1. rhombohedral Ga4N2PAs in R3m, no. 160: r2SCAN ΔEf -0.22 eV per atom
2. In5PAs2Sb2 in Imm2, +1.2% shear strain between [100] and [001]: r2SCAN (remark: without LO-TO splitting) highest phonon wavenumber at q = 0 (without LO–TO splitting) 307 1/cm
3. trigonal InSc2N3 in P-3m1, no. 164, +0.5% axial strain in the [0001] direction: HSE06 theoretical lowest direct bandgap 3.299 eV
4. orthorhombic TiZrSi2 in Pmn21, no. 31: PBEsol ΔEf -0.92 eV per atom
5. tetragonal InZn2AgO4 in I-42m, no. 121, -3% uniaxial deformation along [110], cell otherwise fixed: PBEsol (remark: without LO-TO splitting) highest phonon wavenumber at q = 0 (without LO–TO splitting) 573 1/cm
6. rhombohedral AlNiH6 in R-3, no. 148: PET-OMat-S (machine-learned potential) elastic constant C44 39.87 GPa, νH 0.097, longitudinal acoustic velocity (polycrystalline average) 6.011 km s⁻¹, transverse acoustic velocity vT in polycrystalline form 4.015 km s⁻¹, θD from elastic constants 653.0 K
7. ScAl4AgSe8 in R3m: PBEsol cell volume per atom 22.2 Å^3/atom
8. rhombohedral ZnCd2BeS4 in R3m, no. 160: PET-OMAD-S (machine-learned potential) ΔEf -0.71 eV per atom
9. ZnSeF in C2, +2.4% biaxial strain in the (001) plane: PBEsol theoretical VBM–CBM gap 1.31 eV
10. Ga2SiGeTe2 in Cm: r²SCAN+rVV10 D_calc 5.059 g/cc, average nearest-neighbor distance ⟨dNN⟩ 2.486 Å, average nearest-neighbor distance around Ge (CN = 4) 2.435 Å, average nearest-neighbor distance around Si (CN = 4) 2.424 Å
11. triclinic NSe2O in P-1, no. 2, external pressure of 0.5 GPa: rVV10 lowest zone-center optical phonon frequency (negative if imaginary) 41.45 1/cm
12. orthorhombic ZnRbKSe2 in Ima2, no. 46: HSE06 theoretical VBM–CBM gap 3.08 eV
13. monoclinic Nb2TaS6H3 in Cm, no. 8, same cell size and shape as TaNb2Se6H3: r²SCAN+D3(BJ)+SOC theoretical VBM–CBM gap 1.82 eV
14. orthorhombic NbWO4 in Imm2, no. 44: WC theoretical VBM–CBM gap 0.00 eV
15. zincblende GaN in F-43m, no. 216, shear strain of +1.5% between the [110] and [001] directions: MGGAC theoretical VBM–CBM gap 2.41 eV; vs lab value: unstrained GaN (zincblende, F-43m): band gap 3.23 eV (298 K)
16. trigonal Ga3InP2Sb2 in P3m1, no. 156, (0001) biaxial strain, ε∥ = +3%, ε⊥ = 0: r2SCAN near-Fermi-level density of states (DOS, window half-width ≈ 0.2 eV) 0.037 states/eV per atom, strain energy Es 20.85 meV/atom, mean biaxial stress (tension positive) 4.011 GPa
17. cubic TiN in Pm-3m, no. 221: HSE06 theoretical VBM–CBM gap 0.00 eV; vs lab value: TiN (rock-salt (B1), Fm-3m): band gap 0 eV (a metal, no gap)
18. rhombohedral Co4Rh in R-3m, no. 166: r²SCAN+rVV10 near-Fermi-level density of states (DOS, window half-width ≈ 0.2 eV) 0.880 states/eV per atom, DOS spin polarization near EF -67.82 %, largest local spin magnetic moment μ_spin 2.042 μ_B
19. monoclinic PbThLi2Se4 in P2/m, no. 10: r2SCAN mean distance between the lead site and the 6 closest atoms 3.044 Å
20. orthorhombic Al3InSb4 in Pmm2, no. 25, -1.6% axial strain in the [100] direction: HSE06 theoretical lowest direct bandgap 1.544 eV
21. rhombohedral Al3CuCa2 in R-3m, no. 166: MACE-MPA-0 (machine-learned potential) modulus of rigidity (Hill average) 40.72 GPa, polycrystalline Young's modulus (Hill) 99.74 GPa, elastic constant C11 116.0 GPa, elastic constant C12 33.13 GPa, elastic constant C13 31.09 GPa, elastic constant C33 120.4 GPa
22. trigonal Al3Cu2 in P-3m1, no. 164, -1% axial strain in the [11-20] direction: PET-MAD-S 1.6 (machine-learned potential) lowest zone-center optical phonon frequency (negative if imaginary) 126.7 1/cm
23. tetragonal AlIn4P5 in I-4m2, no. 119: PBEsol elastic constant C13 55.41 GPa, elastic constant C33 99.00 GPa, elastic constant C44 45.81 GPa, νH 0.289, empirically predicted hardness HV 5.230 GPa, longitudinal acoustic velocity (polycrystalline average) 5.163 km s⁻¹
24. monoclinic AlInAg2S2Se2 in C2, no. 5: r2SCAN cell volume per atom 24.5 Å^3/atom
25. orthorhombic PtAuWV in Pmmm, no. 47, same cell size and shape as VWRhPt: HSE06 lowest zone-center optical phonon frequency (negative if imaginary) 81.42 1/cm
26. rhombohedral YCaSbS in R3m, no. 160: PET-OMat-S (machine-learned potential) ΔEf -1.53 eV per atom
27. monoclinic Be2Ba3As4 in C2/m, no. 12: r2SCAN theoretical VBM–CBM gap 0.00 eV
28. tetragonal Sb3S2 in I4/mmm, no. 139: r2SCAN (remark: doubtful: it includes the strain energy of another functional's geometry) ΔEf 0.20 eV per atom
29. NbWSSe3 in P3m1, -1.6% biaxial strain in the (0001) plane: rVV10 lowest zone-center optical phonon frequency (negative if imaginary) 21.63 1/cm
30. tetragonal Pt2NbMg in P4/mmm, no. 123: r2SCAN theoretical VBM–CBM gap 0.00 eV
31. rhombohedral HfCdN2 in R-3m, no. 166, ε_biax = +0.8% in the (0001) plane: LDA theoretical lowest direct bandgap 2.376 eV
32. rhombohedral Al3PtTi2 in R-3m, no. 166: r2SCAN ΔEf -0.73 eV per atom